DFT results

Nb3FeCu in Fmmm, (001) plane strained biaxially by -0.75% by r2SCAN meta-GGA => density of states within about 0.2 eV of the Fermi level 1.119 states/eV per atom, energy relative to the unstrained cell 1.083 meV/atom, mean in-plane stress, positive in tension -1.342 GPa
Rb2LaBiS4 in P2/m by sX-LDA => calculated smallest direct gap 2.505 eV
Sn3Mg2Se2Te3 in Immm, -0.75% biaxial strain in the (001) plane by DFT (PBEsol) => energy relative to the unstrained cell 0.997 meV/atom, mean in-plane stress, positive in tension -0.775 GPa
C6H5BrN2 in P-1 by DD-RSH-CAM => calculated band gap 4.65 eV
Al4Nb3C6 in R-3m by SevenNet-l3i5 (machine-learned potential) => bulk modulus 203 GPa
NbZrTi2O8 in P422 by SevenNet-l3i5 (machine-learned potential) (remark: without LO-TO splitting) => highest zone-center phonon 658 cm⁻¹
CuZr in Cm by MEAM (force field) => volume 17.3 Å³ per atom
Sn2Zr2S7Se in P3m1 by r2SCAN+D3(BJ) => density 4.325 g/cm³, mean distance to the nearest neighbour 2.577 Å, lattice constant a 3.679 Å, lattice constant c 23.69 Å, mean distance from the Sn site to its 6 nearest neighbours 2.574 Å
SrTi3O7 in P21/m, uniaxially strained by -2% along [100] by evGW0@r2SCAN => calculated smallest direct gap 5.156 eV
Mg6SnSiNF in F-43m by r2SCAN+SOC => formation energy -0.75 eV per atom
Rb2AsSnH in P21/m by evGW0@PBEsol => calculated band gap 1.36 eV
LaRuSnSi in P21/m by DFT (PBEsol) => density of states within about 0.2 eV of the Fermi level 0.375 states/eV per atom, shear modulus (Hill average) 54.47 GPa, Young's modulus (Hill average) 140.2 GPa, Poisson's ratio (Hill average) 0.287, longitudinal speed of sound in a polycrystal 4.904 km/s, transverse speed of sound in a polycrystal 2.681 km/s
Al2Si2O7 in P21/m by mBJ => electron effective mass 0.48 electron masses
TaRuGe in P-6m2 by DFT (PBEsol) => density of states within about 0.2 eV of the Fermi level 0.485 states/eV per atom, mean Fermi velocity 5.987 10⁵ m/s, shear modulus (Hill average) 95.17 GPa, Young's modulus (Hill average) 252.1 GPa, elastic constant C11 422.1 GPa, elastic constant C12 236.4 GPa
Ba3InO in Pm-3m by MACE-MPA-0 (machine-learned potential) => longitudinal speed of sound in a polycrystal 3.259 km/s, transverse speed of sound in a polycrystal 1.873 km/s, elastic Debye temperature 191.3 K
Cs2TaSBr5 in I4mm by CAM-B3LYP => calculated smallest direct gap 5.983 eV
YRu2NiGa4 in R-3m by DFT (PBEsol) (remark: without LO-TO splitting) => highest zone-center phonon 234 cm⁻¹
C14H8Se2 in P21/c, +2% (100) biaxial strain, out-of-plane dimension fixed by HSE06+D3(BJ) => calculated band gap 3.17 eV
TiRu3 in Imm2 by r2SCAN meta-GGA => density 10.39 g/cm³, mean distance to the nearest neighbour 2.648 Å, lattice constant a 2.764 Å, lattice constant b 8.684 Å, lattice constant c 4.673 Å, mean distance from the Ti site to its 12 nearest neighbours 2.711 Å
BaCaAl4O8 in Pm, (100) plane strained biaxially by -1.5% by PET-OMat-S (machine-learned potential) => volume 11.4 Å³ per atom
RbKPb2Bi2 in P3m1 by DFT (PBEsol) => bulk modulus 19 GPa
SrAlGeH in P3m1, +2% biaxial strain in the (10-10) plane by rev-vdW-DF2 => electron effective mass 0.21 electron masses
SnGe3Si10 in R3m by revTPSS => density of states within about 0.4 eV of the Fermi level 0.093 states/eV per atom
SiO2 in P21/c, (100) plane strained biaxially by -0.75% by DFT (PBEsol) => energy relative to the unstrained cell 0.050 meV/atom, mean in-plane stress, positive in tension -0.158 GPa